Calculated properties

1. gaseous AuI2, name: gold diiodide: ωB97M-V//ωB97X-D3(BJ) I 5p share of the extra electron's orbital in the relaxed anion 79 %, Au 5d share of the extra electron's orbital in the relaxed anion 21 %, root-mean-square radius of the extra electron's orbital in the relaxed anion 2.7 Å
2. orthorhombic barium metal (Cmcm), r2SCAN structure, axes a < c < b: PBEsol (remark: the structure isn't fully relaxed; the lattice has imaginary phonons at 295 K in one or more functionals) ballistic conductance per area (across the (001) plane) 0.214 ×10¹⁵ S/m², ballistic conductance per area (across the (100) plane) 0.230 ×10¹⁵ S/m², ballistic conductance per area (across the (010) plane) 0.212 ×10¹⁵ S/m², ballistic conductance per area (across the (110) plane) 0.226 ×10¹⁵ S/m², ballistic conductance per area (across the (101) plane) 0.240 ×10¹⁵ S/m², ballistic conductance per area (across the (011) plane) 0.229 ×10¹⁵ S/m²
3. In-Ga-Zn oxide (amorphous, 1:4:1 metal atomic ratio), O atom (bonded to 4 Ga; 2.86 Å from the defect) at an O vacancy (charge +2; the missing O was bonded to 1 In and 2 Ga; nearest metals Ga at 2.1 Å, Ga at 2.3 Å, Ga at 2.5 Å, In at 2.9 Å and Ga at 2.9 Å): r2SCAN (remark: such values missed their lab check; a learned potential made the glass) quadrupole coupling C_Q of ¹⁷O 2.76 MHz, field-gradient asymmetry η 0.62
4. H-terminated Si(001)-(2×1) except at the reaction site, reaction SiHCl3(g) → SiCl3* + H* (dissociative adsorption; SiCl3 goes to the Si atom and H to the Ge atom) at the two atoms of one dimer (bare Si and bare Ge), 2.36 nm² cell: HSE06-D3(BJ)//r2SCAN+rVV10 (remark: not checked against measurements) adsorption energy before reaction (negative if bound) -0.54 eV, reaction energy (from the separated reactants to the product) -2.39 eV
5. CHCHC* dissociation to CHC* + CH* over the Ru/Si-terminated CsCl-type RuSi(110) slab: harmonic transition-state theory on r2SCAN+rVV10//rev-vdW-DF2 (remark: the same calculation in rev-vdW-DF2 missed its lab check on barriers) log10 of the forward rate constant in s⁻¹ (200 °C) -1.7, log10 of the forward rate constant in s⁻¹ (300 °C) 1.0, log10 of the forward rate constant in s⁻¹ (400 °C) 2.9, log10 of the backward rate constant in s⁻¹ (300 °C, per site at unit coverages) 7.6
6. gas-phase reaction Sb(NMe2)3 → SbH(NMe2)2 + MeN=CH2: ωB97M-V//PBE0-D3(BJ) in PySCF (remark: not checked against measurements) reaction enthalpy at 298 K 107.7 kJ/mol
7. clean Ru(0001) surface, C atom (bonded to 3 H and Si; one of 3 alike) of intact adsorbed SiMe3(OH), coverage 0.99 per nm²: r2SCAN ΔSCF on r2SCAN+rVV10 geometries (remark: its lab check passed, but had no case like this) core-level C 1s binding energy (from the Fermi level, calibrated to one measured line) 284.01 eV
8. gaseous [Al(SiMe3)3]2: PBE0-D3(BJ) dipole moment 0.01 D, HOMO energy -5.84 eV, calculated HOMO-LUMO gap 4.47 eV, zero-point energy 1769.7 kJ/mol, standard entropy at 298 K 1132 J/(mol K), harmonic wavenumber of the strongest infrared band 853 cm-1
9. interlayer of nitrogen (3.3 atoms/nm²) sandwiched between the Al-terminated and Al$_{2}$-terminated (110) surfaces of θ-phase CuAl$_{2}$, listed from the bottom up, close-packed rows parallel: PBEsol + Landauer transport (remark: the same calculation in r2SCAN missed its lab check on sharp joins of pure metals; an idealized interface) specific resistance 0.816 fΩ m², mean electron reflection probability 43.0 %, Landauer conductance per area 0.5265 ×10¹⁵ S/m²
10. low-density amorphous InGaZnO$_{4}$ (4.75 g/cm³), Zn atom (neighbours O at 1.97, 2.03, 2.06 and 2.16 Å; H at 1.71 Å; nearest metal In at 2.99 Å; 1.71 Å from the defect) at interstitial H (charge -1; as H on metal; nearest metals Zn at 1.7 Å, In at 1.8 Å, Zn at 2.9 Å, In at 3.2 Å and Ga at 3.3 Å): LAK on r2SCAN geometries (remark: such values missed their lab check; a learned potential made the glass; usually not the lowest form at this charge; the sign means little, as η is near 1) quadrupole coupling C_Q of ⁶⁷Zn -14.6 MHz, field-gradient asymmetry η 0.97
11. one Al atom on free-standing graphene with a four-atom vacancy (one C plus its three nearest neighbours removed) whose 6 rim atoms each carry one H, where it lands, in a periodic sheet of 74 atoms: r2SCAN+rVV10 work function (on the atom's side) 4.39 eV
12. the aqueous half-reaction [PtCl(OH)3(H2O)2] + 2 H⁺ + 2 e⁻ ⇌ [PtCl(OH)(H2O)2] + 2 H2O: DLPNO-CCSD(T)/CBS//B3LYP-D4 plus ωB97M-V/SMD solvation with no outer waters (remark: the same calculation in ωB97M-V/SMD missed its lab check; the method's mean absolute error on like measurements is 0.29 V) standard reduction potential vs SHE 1.13 V